Computed values

wurtzite AlN with Zn on 16.7% of the cation sites and Si on 16.7% of the cation sites, (0001) film at 0% biaxial strain, one quasi-random Al32Zn8Si8N48 cell, lowest unconstrained path found for polarization reversal in 48 formula units
functional: LDA
remark: not checked against measurements
ferroelectric switching energy barrier: 94.0 meV per formula unit

atomic O on PF<sub>3</sub>-precovered Mo(110) (3.6 PF<sub>3</sub>/nm²), slab cell with a surface area of 1.12 nm²
functional: rev-vdW-DF2
remark: this method missed its lab check on clean surfaces
formation energy ΔE<sub>f</sub> with respect to gaseous H<sub>2</sub>O and H<sub>2</sub>: -1.83 eV
change in E<sub>ads</sub> with respect to the pristine surface (positive = less strongly bound): -0.01 eV

indium zinc oxide (amorphous, 5 In per 1 Zn), O atom (bonded to 3 In and 1 Zn; 3.29 Å from the defect) at interstitial H (charge +1; as a hydroxyl; nearest metals In at 2.6 Å, In at 2.7 Å, In at 2.8 Å, In at 2.9 Å and In at 3.0 Å)
functional: r²SCAN
remark: such values missed their lab check; a learned potential made the glass
C_Q(¹⁷O): 2.43 MHz
asymmetry parameter η of the electric field gradient tensor: 0.59

MgO, vacancy–Ga complex (V<sub>Mg</sub>–Ga<sub>Mg</sub>), charge +2, spin 3/2, about C2v symmetry, nucleus: Mg with 6 O at 2.00 to 2.23 Å, 2.23 Å from the atom with the most spin, mean of 2 alike
functional: DD-PBE0 on HSE06 geometries
C<sub>Q</sub>(²⁵Mg): 6.55 MHz
∫(ρ↑ − ρ↓) dV over the atom's Voronoi cell: 0.009 electrons

hydroxylated hexagonal La<sub>2</sub>O<sub>3</sub>(0001) at a coverage of 10.0 OH per nm², band of the Hf-Cl stretch of Cl bonded to Hf (one mode per cell) at the reacting site after the step O-H* + O-HfCl3* → (O)2HfCl2* + HCl (earlier: HfCl4 binds at O-H and loses Cl as HCl), 1.2 nm² per periodic cell
functional: r²SCAN+rVV10
remark: one of several forms of this termination; the product may have lower forms
average bond length for the stretching mode: 2.423 angstrom
interatomic force constant along the bond axis, from the Cartesian Hessian: 8.6 eV/Å²

α-SnO, H–K complex (H<sub>i</sub>–K<sub>Sn</sub>), charge 0, C1 but nearly Cs symmetry, local vibrational mode: the highest of 3, mainly a stretch of O-H
functional: RPBE at r²SCAN's lattice
remark: the structure may be metastable in r2SCAN
harmonic frequency ω: 3331 cm⁻¹

adsorbate-free AlN(10-10), band of the C-H stretch of CH3 bonded to N (the 4th highest in wavenumber of 6 such; 2 modes per cell) at the reacting site after the step Hf(NMe2)4 → Hf(NMe2)3* + NMe2*, 0.9 nm² per periodic cell
functional: GGA-PBEsol
remark: the product may have lower forms
intensity-weighted average harmonic wavenumber: 2929 cm⁻¹

H<sub>2</sub>O<sub>2</sub>(ads) on bare β-phase Si<sub>3</sub>N<sub>4</sub>(0001), coverage 0.67 per nm², reacted: split into 2 × OH (on Si), 1 O-O bond opened
functional: HSE06-D3//r²SCAN+rVV10
remark: not checked against measurements; the surface is metastable, as it has a lower form; other products may be lower
reactive adsorption energy from the gas (negative if exothermic): -6.31 eV

In-Ga-Zn oxide (amorphous, 3:2:1 metal atomic ratio), O atom (bonded to 2 In, 1 Ga and 1 Zn at 1.89 to 2.19 Å), quenched sample no. 3, free of defects
functional: r²SCAN
remark: such values missed their lab check; a learned potential made the glass
C_Q(¹⁷O): 1.69 MHz
asymmetry parameter η of the electric field gradient tensor: 0.28

clean Al(111), surface Al atom (bonded to 6 Al, and to C of the adsorbate; 0.6 Å above the adsorbate-free surface's top heavy atom) beside reacted GaEt3 (split into C4H10Ga (on Al) and C2H5 (on Al)), adsorbed at an areal density of 0.91/nm²
functional: PBEsol ΔSCF on r²SCAN+rVV10 geometries
remark: its lab check passed, but had no case like this; other products may be lower
Al 2p3/2 BE (vs. E<sub>F</sub>, one-point calibration to experiment): 72.53 eV
aluminum 2p3/2 core-electron binding energy shift (ΔCEBE) from the same level in the substrate: -0.11 eV

an intermediate of the gas-phase reaction Ru(cyclo[CHCHCHCHN])(EtCp) + Si(CH3)(OSiH3)3 → Ru(cyclo[CHCHCHCHN])(CH3) + Si(OSiH3)3(cyclo[C(CH2CH3)CHCHCHCH]), singlet, whose only reacting bonds are the old Ru-C and the new Ru-C; second reactant: a molecular model of a methyl; surface modeled: a low-k organosilicate
functional: PW6B95-D3(BJ)//ωB97X-D3(BJ)
remark: not checked against measurements
H<sub>rel</sub> (298 K, separated reactants as zero): 185.7 kJ/mol

cubic NbN (Fm-3m), stretched equally in all directions within (110), thickness unconstrained
functional: r²SCAN
remark: in r2SCAN the structure is unstable, or nearly so, even before it's strained
Nb-N bond length (most elongated bond) under a biaxial strain of 0%: 2.206 angstrom
Nb-N bond length (most elongated bond) under a biaxial strain of 0.8%: 2.223 angstrom
Nb-N bond length (most elongated bond) under a biaxial strain of 2%: 2.250 angstrom
Nb-N bond length (most elongated bond) under a biaxial strain of 4%: 2.294 angstrom
Nb-N bond length (most elongated bond) under a biaxial strain of 6%: 2.338 angstrom
Nb-N bond length (most elongated bond) under a biaxial strain of 7%: 2.360 angstrom

Hf-doped rocksalt ZnO with Hf on 2.08% of cation sites and charge-compensating cation vacancies on 2.08%, zero stress, one Zn<sub>46</sub>HfO<sub>48</sub> special quasirandom structure (SQS)
functional: r²SCAN+rVV10
remark: this method missed its lab check
relative energy with respect to the wurtzite phase: 111.3 meV per formula unit

hydroxylated (111)-oriented slab of bixbyite In<sub>2</sub>O<sub>3</sub> with 3.4 bridged OH groups per nm², In atom (in C2H6InO3; bonded to 2 C, and to 2 O of the surface) of the adsorbed product of the step O-InMe2* + O3 → O-InMe(CH2-OOOH)* (earlier: InMe3 binds at O-H and loses Me as CH4), adsorbed at an areal density of 0.56/nm²
functional: r²SCAN ΔSCF on r²SCAN+rVV10 geometries
remark: its lab check passed, but had no case like this; the product may have lower forms
indium 3d5/2 core-electron binding energy shift (ΔCEBE) from the same level in the substrate: 0.99 eV
In 3d5/2 initial-state shift vs. the substrate line: 0.80 eV
final-state contribution to the In 3d5/2 core-level shift relative to the substrate peak: 0.19 eV

cubic InAs (F-43m), sheared along [11-2] on the (111) plane with hydrostatic pressure held at 8 GPa, remaining stresses relaxed, stress and strain referenced to the hydrostatically compressed crystal
functional: r²SCAN
ε<sub>⊥</sub> (normal to the slip plane) at shear strain γ = 1.4%: 0.0 %
ε<sub>⊥</sub> (normal to the slip plane) at shear strain γ = 3.5%: 0.0 %
ε<sub>⊥</sub> (normal to the slip plane) at shear strain γ = 7%: 0.0 %
ε<sub>⊥</sub> (normal to the slip plane) at shear strain γ = 10.5%: 0.0 %
ε<sub>⊥</sub> (normal to the slip plane) at shear strain γ = 14%: -0.1 %
ε<sub>⊥</sub> (normal to the slip plane) at shear strain γ = 17.5%: -0.3 %

CoSi (P213), free-standing 1.75 nm thick (100) film, 32 atomic layers, both faces Co/Si-terminated and cut 0.87 Å above the next Co/Si layer, with 5.2 O atoms/nm² adsorbed in an ordered layer on the top face, 300 K, current along the more conductive in-plane <100> axis
functional: RPBE on rescaled r²SCAN geometries
remark: not checked against measurements
ballistic conductance per unit width for a Fermi level shift of -0.2 eV: 4.84 G₀/nm
ballistic conductance per unit width for a Fermi level shift of -0.1 eV: 4.14 G₀/nm
ballistic conductance per unit width for a Fermi level shift of +0.1 eV: 4.03 G₀/nm
ballistic conductance per unit width for a Fermi level shift of +0.2 eV: 4.12 G₀/nm

α-quartz SiO2 (P3221), N on O's site next to Zr on Si's site, charge +2, spin 1/2, about C1 symmetry, nucleus: Zr with 6 O at 1.87 to 2.89 Å and 1 N at 2.17 Å, part of the defect, 2.17 Å from the atom with the most spin
functional: HSE
remark: the isotropic part is numerically unsure by about 3 MHz; the isotropic part lacks core polarization
⁹¹Zr isotropic hyperfine coupling constant: 17.1 MHz

bare α-Al2O3(1-102), etch step (*F)2(*O)(*OH)2AlF → the surface without it + AlF3(g) (AlF3 leaving; once the site has reacted with 3 HF), 1.22 nm² cell
functional: RPBE//r²SCAN+rVV10
remark: not checked against measurements; it's only for a move to another site; other bonds change too; the saddle may be that of another motion
overall activation energy (maximum energy rise from any state to any later state, desorption included): 2.78 eV

In-Ga-Zn oxide (amorphous, 3:1:1 metal atomic ratio), O atom (neighbours In at 2.12 Å (which has 5 O), In at 2.15 Å (5 O), In at 2.18 Å (6 O), In at 2.36 Å (6 O)), non-defective cell, melt-quench realization 5, spectrum broadened by 1 eV, photon energies calibrated using the experimental ZnO peak
functional: r²SCAN with half a core hole
remark: not checked against measurements; a learned potential made the glass
maximum cross-section σ<sub>max</sub> of the 1st of 3 O K-edge absorption peaks: 1.28 Mb
absolute height of the 2nd of 3 peaks in the oxygen K-edge absorption spectrum: 0.82 Mb
O K-edge absorption cross section at the 3rd of 3 peaks: 0.43 Mb

NiSi2 (Fm-3m), Os migration by the vacancy mechanism, on Ni's site, paired with a vacancy of Ni, rich limits set by the pure elements or spontaneous vacancies, ignoring other compounds
functional: PBEsol on r²SCAN geometries
remark: the same calculation in r2SCAN missed its lab check; diffusion in real samples may be far faster
activation energy of diffusion with equilibrium vacancies, Ni-rich: 6.80 eV
activation energy of diffusion with equilibrium vacancies, Si-rich: 5.45 eV

cubic ordered In<sub>0.25</sub>Al<sub>0.75</sub>P (P-43m), Ba replacing In, alloy with an ordered atomic arrangement
functional: G0W0 from r²SCAN + r²SCAN relaxation energies
remark: the host's gap may be too narrow; not converged with the cell's size; not checked against measurements
donor level (+/0) above E<sub>v</sub>: 0.85 eV
acceptor level (0/-) above E<sub>v</sub>: 1.11 eV

an O vacancy with added N near the interface of amorphous Al2O3 on amorphous InGa3Zn2O8, 1.1 Å into the amorphous InGa3Zn2O8 from interface 1
functional: HSE
remark: one site in one model; the passivant doesn't stay bonded at the defect
net spin magnetic moment in charge state +5: 0.00 μ_B
d<sub>min</sub> of the N atom (bond to O, q = +5): 1.231 angstrom
intrinsic atomic orbital (IAO) partial charge of N in charge state +5: 0.40 e

NH<sub>3</sub> adsorbed on the (10-15) surface of ruthenium precovered with 2.2 tmm per nm², 1.35 nm² cell, tmm: trimethylenemethane
functional: rev-vdW-DF2
remark: this method missed its lab check on clean surfaces; the layer rearranges into a lower form than its reference; the layer has a lower arrangement that the search missed; the search may have missed a lower arrangement of the layer
E<sub>ads</sub> (negative if bound): -1.06 eV
change in E<sub>ads</sub> with respect to the pristine surface (positive = less strongly bound): 0.29 eV

4H-SiC, O–Sc complex (O<sub>i</sub>–Sc<sub>Si</sub>), 4H polytype, charge -3, on the Si site with 4 C at 1.88 to 1.89 Å, atom: O with 3 Si at 1.76 to 1.78 Å, 1 Sc at 1.98 Å and 2 C at 2.29 Å, part of the defect
functional: PBEsol ΔSCF on r²SCAN geometries
remark: such values missed their lab check
O 1s binding energy minus that of oxygen substituting for carbon in charge state +2: -4.90 eV